HSE06 predicts that a N–O defect pair (N_Si–O_i) in diamond cubic Si (charge 0, spin 1/2, about C1 symmetry, nucleus: Si with 3 Si at 2.32 to 2.33 Å, with the most spin) (remark: the isotropic part lacks core polarization) has a Fermi-contact hyperfine coupling a for silicon-29 of -244 MHz and an anisotropic ²⁹Si hyperfine constant b (A∥ = a + 2b) of -62.7 MHz. r2SCAN+rVV10 predicts that an otherwise bare (001) surface of tetragonal β-Mo2N-type W2N with adsorbed HF (coverage 0.68 per nm², intact) (remark: the surface is metastable, as it has a lower form; at best metastable, as a reacted form is lower in r2SCAN+rVV10) has a net Bader charge of the adsorbate of -0.12 e and an adsorption-induced work function change of 0.04 eV. ωB97M-V//ωB97X-D3(BJ) predicts that the gas-phase dissociative ionization e⁻ + AcOnBu → CH3CH2CH2CHOC(O)CH3 + H⁺ + 2 e⁻ (parent molecule: butyl acetate) has a thermodynamic threshold (T = 0 K) of 17.58 eV. HSE06 predicts that a V_O defect in the TaN(001)–a-HfO2–TaN(001) sandwich (5.7 Å from the electrode's outer plane at interface 2, in the amorphous HfO2, at a site bonded to 4 Hf, 8.0×10¹³ per cm²) (remark: one site in one model; not checked against measurements) has a formation energy with the electron reservoir at the electrode Fermi level and O2 molecules as the atomic reservoir of 6.15 eV, an energy cost of moving oxygen from this site to an interstitial site deep in the electrode (negative when favourable) of 5.62 eV, an energy cost of moving oxygen from this site into an existing nitrogen vacancy in the electrode (negative when favourable) of 4.61 eV and an energy to move O from this site to the nearer interface (negative if favorable) of 2.01 eV. BEEF-vdW on rev-vdW-DF2 geometries gives an ordered monolayer of the thiol C12H23F3S (R-SH → RS* + H*, R = 12,12,12-trifluorododecyl, H* on a surface anion) on clean monoclinic HfO2(-111) (2.29 molecules per nm², 1 per cell) (remark: not checked against measurements) a SAM formation energy per molecule vs the unfunctionalized surface and gas-phase precursor (negative if exothermic) of -1.97 eV. HSE06 + Boltzmann transport with a constant mean free path predicts that C2 Ni1 Sc1 [P4/nmm, no. 129] (r2SCAN structure) (remark: not checked against measurements) has an orbital contribution to the transverse MR ratio (3-axis avg., B·λ = 100 T·nm) of 0.75 %, an orbital contribution to the transverse MR ratio (3-axis avg., B·λ = 1000 T·nm) of 21 %, a longitudinal orbital MR (three-axis average, field × mean free path = 100 T nm) of 0.38 % and a longitudinal orbital MR (three-axis average, field × mean free path = 1000 T nm) of 7.5 %. ωB97M-V without VV10//ωB97X-D3(BJ) gives gaseous RhCp(C4H6) (name: (butadiene)(cyclopentadienyl)rhodium) a permanent dipole moment (PDM) of 0.81 D. HSE06 gives Cl-decorated O vacancy near the interface of amorphous SiO2 on amorphous InGaZnO4 (1.3 Å into the amorphous InGaZnO4 from interface 1) (remark: one site in one model; shallow levels aren't counted) a charge state stable throughout the band gap of amorphous InGaZnO4 of 1 e.